First-principles data

crystal; symmetry; case; functional; remark; result
hexagonal FrCdCl₃; P6₃/mmc, No. 194; S on the Cl site, 1-in-18 replacement; HSEsol; -; "calculated largest energy gap near the Fermi level 2.462 eV; calculated energy gap between occupied and unoccupied states 1.801 eV; net spin magnetic moment per cell 1 μB; maximum site-projected spin moment 0.529 μB"
orthorhombic Mg₃RhAg; Cmcm, No. 63; neutral Rh-site vacancy, relative to the pure elements, supercell of 30 atoms; HSE06; doubtful: it includes the strain energy of another functional's geometry; energy of formation 1.6 eV
tetragonal YbCoIn₅; P4/mmm, No. 123; Pb on the In site (12-fold site), 1-in-20 replacement; r2SCAN; -; "length of lattice vector a 4.542 Å; cell parameter along the c axis 7.495 Å; average distance from the dopant site to its 12 nearest neighbors 3.253 Å; relative change in volume per atom 0.849 %"
cubic SrTiO₃; Pm3̄m, No. 221; Si on the O site, 1-in-24 replacement; HSE06; doubtful: it includes the strain energy of another functional's geometry; ΔE_sub 11.8 eV
MoO2Cl2; -; H substituting for O (site 2 of 2) in a sheet, 1 in 8; PBEsol; doubtful; work function Φ 6.0 eV
cubic TiTaWAl; F4̄3m, No. 216; Zr on the Ti site, 1-in-8 replacement; r2SCAN; -; "length of lattice vector a 6.421 Å; average distance from the dopant site to its 8 nearest neighbors 2.833 Å; relative change in volume per atom 1.161 %"
BaSr2Ag6; P6/mmm; neutral Ba-on-Sr antisite, 27-atom cell; r2SCAN; -; "mean outward NN displacement Δr around the defect 0.066 Å; maximum host-atom displacement 0.113 Å"
orthorhombic ScCu₂Si (001) surface; Cmcm, No. 63; 9.5 Å thick film; r2SCAN; -; surface energy σ 1.8 J/m²
hexagonal Y₂NiAs₂; P6₃/mmc, No. 194; -; PET-OMat-S (machine-learned potential); -; lowest zone-center optical phonon frequency (negative if imaginary) 64.01 cm⁻¹
B20 CoSi; P2₁3, No. 198; Ag on the Si site, 1-in-16 replacement; AM05; doubtful: it includes the strain energy of another functional's geometry; ΔE_sub 3.7 eV
tetragonal Mg₆CdZnS₈; P4/mmm, No. 123; neutral Mg-site vacancy (site 2 of 3), 32-atom host supercell; r2SCAN+D4; doubtful: the moment doesn't fit the electron count, so bands are partly filled on this k-mesh; "net spin magnetic moment per cell 1.629 μB; maximum site-projected spin moment 0.169 μB"
tetragonal RhCo₂Pt; P4/mmm, No. 123; neutral H interstitial, relative to the pure elements, supercell of 32 atoms; MACE-MPA-0 (machine-learned potential); -; energy of formation 0.3 eV
Ti₂PtNi₂; -; (100)-oriented film, thickness ≈ 10 Å, indices referred to the ordered cell, Co substituted for the outermost Ni; PBEsol; -; work function Φ 4.1 eV
monoclinic ordered Sn₀.₃₇₅Ge₀.₀₆₂₅Si₀.₅₆₂₅; Cm, No. 8; Pb on the Si site (site 8 of 9), 1-in-27 replacement; PET-MAD-S 1.6 (machine-learned potential); -; ΔE_sub 0.4 eV
cubic Mg₂Sc₆O (111) surface; Fm3̄m, No. 225; 15.6 Å thick film; PBEsol; -; work function Φ 3.9 eV
tetragonal AgCu (110) surface; P4/mmm, No. 123; 6.1 Å thick film; PBEsol; -; work function Φ 4.6 eV
trigonal Ni₂AgIn; P3̄m1, No. 164; Sn on the In site (6-fold site), 1-in-9 replacement; HSE06; -; D(E) averaged from about 0.4 eV below to about 0.4 eV above E_F 0.407 states/eV per atom
CuZn3Ga; Cmcm; (100) surface, 8.6 Å film; rev-vdW-DF2; -; work function Φ 4.7 eV
tetragonal ScTaAu₈; P4/m, No. 83; -; BLYP; -; mean atomic volume 19 A^3/atom
tetragonal Ba₂AgSbO₆; I4/m, No. 87; -; PBEsol; -; CBM effective mass 1.94 m0
triclinic Rb₃RhF₆; P1̄, No. 2; -; GAM; -; "calculated largest energy gap near the Fermi level 2.229 eV; calculated energy gap between occupied and unoccupied states 2.229 eV"
Ag3AuO6; P1; -; PBEsol; -; "hole effective mass m_h* harmonically averaged over directions 2.584 m0; alloy formation enthalpy from the Fdd2 parent compounds Ag₂O₃ and Au₂O₃ -9.530 meV atom⁻¹"
SnGe2Si9; Cm; Pb substituting for Sn, 1 in 4; HSE06; -; "calculated largest energy gap near the Fermi level 0.802 eV; calculated energy gap between occupied and unoccupied states 0.802 eV"
hexagonal Ti₇Co₃; P6₃mc, No. 186; neutral Ti-on-Co antisite, 40-atom host supercell; HSE06; -; D(E) averaged from about 0.4 eV below to about 0.4 eV above E_F 0.740 states/eV per atom
In5AlPSb5; P1; Ga substituting for In (site 2 of 5), 1 in 20; HSE06; -; "calculated largest energy gap near the Fermi level 0.392 eV; calculated energy gap between occupied and unoccupied states 0.392 eV"
monoclinic BaSr₂Te₂S; C2/c, No. 15; -; PBEsol; -; bulk modulus K 38 GPa
cubic Bi₂Pd; Fm3̄m, No. 225; neutral Bi-site vacancy, 24-atom host supercell; HSE06; -; D(E) averaged from about 0.4 eV below to about 0.4 eV above E_F 0.397 states/eV per atom
orthorhombic ordered Sn₀.₇₅Ge₀.₂₅O₂; C222, No. 21; In on the Sn site (site 2 of 2), 1-in-9 replacement; TASK; -; "calculated largest energy gap near the Fermi level 3.131 eV; calculated energy gap between occupied and unoccupied states 0.000 eV"
tetragonal Nb₆VPt (100) surface; I4/mmm, No. 139; 9.1 Å thick film; HSE06; -; D(E) averaged from about 0.2 eV below to about 0.2 eV above E_F 0.723 states/eV per atom
tetragonal Mn₂Al (101) surface; I4/mmm, No. 139; 10.5 Å thick film; r2SCAN; doubtful; surface energy σ 3.3 J/m²
tetragonal SrAg₂Te₂; I4/mmm, No. 139; -; LDA (VWN); -; "calculated largest energy gap near the Fermi level 0.420 eV; calculated energy gap between occupied and unoccupied states 0.420 eV"
tetragonal Ti₂Nb₅Mo; I4/mmm, No. 139; Ta on the Nb site (8-fold site), 10% Ta doping; HSE06; -; D(E) averaged from about 0.4 eV below to about 0.4 eV above E_F 1.124 states/eV per atom